DFT results

Q: What does r²SCAN with hybrid band edges give for amorphous Al$_{0.9}$Ba$_{0.1}$O$_{1.45}$ on a 1L MoSe$_{2}$ substrate (remark: a learned potential made the glass; this method failed its lab check)?
A: The conduction-band offset (Al$_{0.9}$Ba$_{0.1}$O$_{1.45}$ minus MoSe$_{2}$) is 2.26 eV and the valence-band offset (MoSe$_{2}$ minus Al$_{0.9}$Ba$_{0.1}$O$_{1.45}$) is 3.121 eV.